| Formula | Case | Functional | Remark | Result |
|---|---|---|---|---|
| amorphous SiO2 with 4.1 OH/nm² | reaction OH* + triazole → C2H2N3* + H2O (triazole = 1,2,4-triazole), surface cell area 1.45 nm² | ωB97M-V//r2SCAN+rVV10 with a CCSD(T) cluster correction | r2SCAN+rVV10 missed its lab check on barriers; one patch of a glass that a learned potential made; the slab has a lower form | E_TS − E(separated reactants) 0.23 eV |
| amorphous HfO2 with 6.7 OH/nm² | reaction [C4H10O3P]H* + Ru(EtCp)2 → [C4H10O3P]Ru(EtCp)* + EtCpH (Ru(EtCp)2 = bis(ethylcyclopentadienyl)ruthenium) at a full inhibitor layer of butylphosphonic acid (bound by BuPO3H2 + OH* → PC4H10O3* + H2O; 3.3 per nm²), surface cell area 1.19 nm² | ωB97M-V//r2SCAN+rVV10 | not checked against measurements; from a constrained structure, not a true saddle; one patch of a glass that a learned potential made | E_TS − E(separated reactants) 2.13 eV; E_TS − E_IS, with the adsorbed state as initial state (IS) 3.06 eV |
| Ru(0001) (clean surface) | reaction Ru(EtCp)(dmpd) → C14H19Ru* + H* (by C-H scission; Ru(EtCp)(dmpd) = (2,4-dimethylpentadienyl)(ethylcyclopentadienyl)ruthenium) at a full inhibitor layer of butanal (bound by butanal → C4H7O* + ½ H2; 3.8 per nm²), surface cell area 1.57 nm² | rev-vdW-DF2//r2SCAN+rVV10 | not checked against measurements | E_TS − E(separated reactants) 0.85 eV; E_TS − E_IS, with the adsorbed state as initial state (IS) 1.45 eV; TS energy on the inhibited surface relative to that on the uninhibited surface, each at its best site 2.01 eV; energy change of reaction from isolated reactants to adsorbed products 0.66 eV |
| W(110) (clean surface) | reaction MoCl5 → MoCl4* + Cl* at a full inhibitor layer of trimethylamine (bound by NMe3 → C3H8N* + ½ H2; 3.4 per nm²), less one molecule per cell,, surface cell area 1.48 nm² | r2SCAN+rVV10 | not checked against measurements; an unconfirmed saddle | E_TS − E(separated reactants) -4.66 eV; E_TS − E_IS, with the adsorbed state as initial state (IS) 0.04 eV; TS energy on the inhibited surface relative to that on the uninhibited surface, each at its best site 2.10 eV |
| a-Si3N4 with 4.3 NH2/nm² and 4.3 NH/nm² | reaction [C2H3O2]* + MoO2Cl2 → Cl* + [C2H3O2]MoO2Cl at a full inhibitor layer of acetic acid (bound by AcOH + NH2* → C2H3O2* + NH3; 4.3 per nm²), surface cell area 1.16 nm² | r2SCAN+rVV10 | not checked against measurements; from a constrained structure, not a true saddle; its edge-sharing tetrahedra may be unusually reactive; one patch of a glass that a learned potential made; the slab has a lower form | E_TS − E(separated reactants) 0.88 eV; E_TS − E_IS, with the adsorbed state as initial state (IS) 1.89 eV |
| amorphous SiOCN containing 11 atomic percent hydrogen (modeled as Si40O40N18C10H14) | reaction Si-N + HF → Si-F + H-N of one molecule with one Si-N bond, avg. over 2 typical bond sites | PBE0-D3(BJ) on r2SCAN+rVV10 geometries | barely checked against measurements; the glass is a bond-switching model; probably about 0.2 eV too low, to judge by coupled cluster on molecules; the molecule may have easier ways to react; at some sites the attacked bond doesn't fully break | transition-state energy relative to the gas-phase molecule and pristine glass 1.30 eV; barrier height from the molecule's lowest-energy configuration adjacent to the bond 1.53 eV |
| Si2N2O glass | reaction Si-O + NH3 → Si-NH2 + H-O of one molecule with one Si-O bond, one bond chosen as representative, 1.61 Å long, coordination 3 O + 1 N at the attacked Si and 2 Si at the leaving O, angle at that O 122° | r2SCAN on r2SCAN+rVV10 geometries | barely checked against measurements; a learned potential made the glass; probably about 0.2 eV too low, to judge by coupled cluster on molecules; the attacked bond doesn't fully break | transition-state energy relative to the gas-phase molecule and pristine glass 3.29 eV |
| phosphosilicate glass with one P to eight Si (modelled as Si32P4O74) | reaction P-O + NH3 → P-NH2 + H-O of one molecule with one P-O bond, at one 1.56 Å bond picked as typical, with the attacked P bonded to 4 O, and the leaving O to 1 P and 1 Si at an angle of 143° to the bond | PBE0-D3(BJ) on r2SCAN+rVV10 geometries | barely checked against measurements; the glass is a bond-switching model; probably about 0.2 eV too low, to judge by coupled cluster on molecules; the highest of 2 saddles; the H passes by way of another atom; a higher saddle may lie on the way | transition-state energy relative to the gas-phase molecule and pristine glass 1.54 eV |
| porous organosilicate glass (SiCOH) with two methyl groups to three Si (modelled as Si27C18O45H54) | reaction Si-O + NH3 → Si-NH2 + H-O of one molecule with one Si-O bond, at one 1.64 Å bond picked for a low transition state, with the attacked Si bonded to 3 O and 1 C, and the leaving O to 2 Si at an angle of 131° to the bond | r2SCAN on r2SCAN+rVV10 geometries | barely checked against measurements; the glass is a bond-switching model; probably about 0.2 eV too low, to judge by coupled cluster on molecules | transition-state energy relative to the gas-phase molecule and pristine glass 1.16 eV; barrier height from the molecule's lowest-energy configuration adjacent to the bond 1.35 eV |
| Cu2O(100) model of the Cu native oxide, with 5.6 bridging OH sites per nm² | reaction O-[C6H11]* + Hf(NMe2)4 → O-Hf(NMe2)3* + [C6H11]NMe2 (Hf(NMe2)4 = tetrakis(dimethylamido)hafnium) at a full inhibitor layer of 3-hexyne (bound by hexyne + H* → C6H11*; 2.8 per nm²), less one molecule per cell,, surface cell area 1.43 nm² | r2SCAN+rVV10 | not checked against measurements; an unconfirmed saddle | E_TS − E(separated reactants) 0.57 eV; E_TS − E_IS, with the adsorbed state as initial state (IS) 1.41 eV |
| TiN (100), bare | reaction [C2H2N3]* + Ru(tmm)(CO)3 → [C2H2N3]Ru(tmm)(CO)2* + CO (Ru(tmm)(CO)3 = tricarbonyl(trimethylenemethane)ruthenium) at a full inhibitor layer of 1,2,4-triazole (bound by triazole → C2H2N3* + ½ H2; 5.6 per nm²), less one molecule per cell,, surface cell area 1.78 nm² | rev-vdW-DF2//r2SCAN+rVV10 | not checked against measurements; its electronic state is in doubt | E_TS − E(separated reactants) 0.79 eV; E_TS − E_IS, with the adsorbed state as initial state (IS) 1.50 eV; energy change of reaction from isolated reactants to adsorbed products 0.31 eV; reaction energy including product desorption, relative to the separated reactants 0.47 eV |
| Cu(111) (clean surface) | reaction Ru(EtCp)2 → C14H17Ru* + H* (by C-H scission; Ru(EtCp)2 = bis(ethylcyclopentadienyl)ruthenium) at a full inhibitor layer of ethanol (bound by EtOH → C2H5O* + ½ H2; 4.7 per nm²), surface cell area 1.48 nm² | rev-vdW-DF2//r2SCAN+rVV10 | not checked against measurements; an unconfirmed saddle; the inhibitors move aside, over an unknown barrier | E_TS − E(separated reactants) 1.29 eV; E_TS − E_IS, with the adsorbed state as initial state (IS) 1.79 eV; TS energy on the inhibited surface relative to that on the uninhibited surface, each at its best site 0.95 eV |
| hydrogenated amorphous SiC with 42 atomic percent hydrogen (simulated as Si40C44H60) | reaction Si-H + H2O → Si-OH + H2 of one molecule with one Si-H bond, at one typical bond of length 1.48 Å, where the Si under attack is bound to H at 1.48 Å and three C at 1.87, 1.89 and 1.90 Å, and the departing H to 1 Si | rev-vdW-DF2 on r2SCAN+rVV10 geometries | barely checked against measurements; the glass is a bond-switching model; other bonds change too; probably about 0.2 eV too low, to judge by coupled cluster on molecules | transition-state energy relative to the gas-phase molecule and pristine glass 2.28 eV; barrier height from the molecule's lowest-energy configuration adjacent to the bond 2.54 eV |
| borophosphosilicate glass with three B and two P to 14 Si (modelled as Si28B6P4O75) | reaction Si-O + NH3 → Si-NH2 + H-O of one molecule with one Si-O bond, at one 1.64 Å bond picked as typical, with the attacked Si bonded to 4 O, and the leaving O to 2 Si at an angle of 128° to the bond | rev-vdW-DF2 on r2SCAN+rVV10 geometries | barely checked against measurements; the glass is a bond-switching model; probably about 0.2 eV too low, to judge by coupled cluster on molecules | transition-state energy relative to the gas-phase molecule and pristine glass 1.59 eV |
| amorphous Al2O3 with 7.2 OH/nm² | reaction O-H* + MoO2Cl2 → O-MoO2Cl* + HCl at a full inhibitor layer of hexanethiol (bound by HexSH + OH* → C6H13S* + H2O; 4.5 per nm²), less one molecule per cell,, surface cell area 1.11 nm² | HSE06-D3(BJ)//r2SCAN+rVV10 | not checked against measurements; from a constrained structure, not a true saddle; one patch of a glass that a learned potential made; the slab has a lower form | E_TS − E(separated reactants) 0.24 eV; E_TS − E_IS, with the adsorbed state as initial state (IS) 0.90 eV |
| bare Co(0001) | reaction Ru(C6H6)(chd) → Ru(chd)* + C6H6* (Ru(C6H6)(chd) = (benzene)(1,3-cyclohexadiene)ruthenium), 0.84 nm² cell | r2SCAN+rVV10 | this method missed its lab check on barriers; a higher saddle may lie on the way; crowded by its periodic images; the saddle may be that of another motion | E_TS − E(separated reactants) -1.55 eV |
| model of the native oxide film on cobalt, wurtzite CoO(0001) with bridging OH at a surface density of 5.7 nm⁻² | reaction [C4H9S]* + Hf(NMe2)4 → NMe2* + [C4H9S]Hf(NMe2)3 (Hf(NMe2)4 = tetrakis(dimethylamido)hafnium) at a full inhibitor layer of butanethiol (bound by BuSH + OH* → C4H9S* + H2O; 5.7 per nm²), less one molecule per cell,, surface cell area 1.40 nm² | r2SCAN+rVV10 | not checked against measurements; from a constrained structure, not a true saddle | E_TS − E(separated reactants) 4.03 eV; E_TS − E_IS, with the adsorbed state as initial state (IS) 4.60 eV |